First-principles data

1. Hf$_{4}$AuGeN$_{2}$ (space group P$\bar{6}$m2), (11$\bar{2}$0)-oriented surface, 8.0 Å thick: HSE (remark: doubtful: it includes the strain energy of another functional's geometry) surface energy γ 1.9 J/m²
2. WPt$_{5}$ (space group Cmmm), (010)-oriented surface, 17.6 Å thick: r2SCAN+SOC (remark: doubtful: it includes the strain energy of another functional's geometry) surface energy γ 1.8 J/m²